Simulation summary

- ferroelectric orthorhombic HfO2, H_i, charge 0, spin 1/2, about C1 symmetry, nucleus: O with 4 Hf at 2.11 to 2.27 Å, 2.62 Å from the atom with the most spin: HSE06 (remark: this charge is never the stable one; the electron may be partly the host's own; the sign means little, as η is near 1) ¹⁷O CQ -1.18 MHz, electric field gradient asymmetry parameter 0.91
- isolated Re atom on substrate-free single-layer h-BN with a 21.8° misorientation tilt boundary of pentagons and heptagons having homonuclear B-B bonds: HSE06+rVV10 on r²SCAN+rVV10 geometries (remark: not checked against measurements; assumes that the spin changes freely) energy barrier for penetration through the sheet from above, measured from the landing site 2.10 eV, bottom-to-top penetration barrier (Eb) from the as-landed adsorbed state 1.38 eV
- gas-phase ion-pair formation e⁻ + CuH(dmap) → Cu(dmap)⁺ + H⁻ + e⁻, dmap: 1-dimethylamino-2-propoxo: B2GP-PLYP-D3(BJ)//ωB97X-D3(BJ) (remark: not checked against measurements) thermochemical threshold at 0 K 8.76 eV
- α-cristobalite SiO2(101) with single silanols (one OH per surface Si) at 4.9 per nm², reaction O-H* + SiH3(NiPr2) → O-SiH3* + HNiPr2 (first ligand exchange), lateral cell area of 1.63 nm²: rev-vdW-DF2//r²SCAN+rVV10 (remark: r2SCAN+rVV10 missed its lab check on barriers) surface reaction barrier from the adsorbed reactant, E_act 0.32 eV, ΔETS with reactants at infinite separation as reference -0.43 eV, backward barrier from the adsorbed products 0.60 eV, ΔE‡_overall, largest rise from any state to a subsequent one, desorption step included 0.34 eV
- otherwise H-terminated Ge(001)-(2×1), reaction GeH3* + H* → GeH2* + H2(g) (elimination from an adsorbed fragment; the group's H leaves with the other site's H) at the two atoms of one dimer (Ge-GeH3 and Ge-H), lateral cell area of 2.56 nm²: r²SCAN+rVV10 (remark: not checked against measurements) ΔE_rxn (separated products, best site found) 1.09 eV
- gaseous WCl3, name: tungsten trichloride: ωB97M-V//ωB97X-D3(BJ) E(anion, optimized) − E(anion, neutral geometry) -0.48 eV
- amorphous InGaZnO4 (cooled at 3 K/ps), 14 O atoms (those within 4 Å of the defect) at an O vacancy (charge 0; the missing O was bonded to 1 In, 1 Ga and 1 Zn; nearest metals Ga at 1.5 Å, Zn at 1.8 Å, In at 1.8 Å, In at 3.4 Å and Zn at 3.4 Å): r²SCAN (remark: not checked against measurements; a learned potential made the glass) average initial-state O 1s BE shift vs. the same atoms in the defect-free cell 0.01 eV
- adsorbed NH on the (0001) surface of ruthenium, lateral cell area: 1.02 nm²: rev-vdW-DF2 work function Φ at 13.8 nm⁻² 1.98 eV, mean net charge per adsorbate from Bader analysis, coverage 13.8 per nm² -0.63 e, work function Φ at 15.7 nm⁻² 1.84 eV, mean net charge per adsorbate from Bader analysis, coverage 15.7 per nm² -0.62 e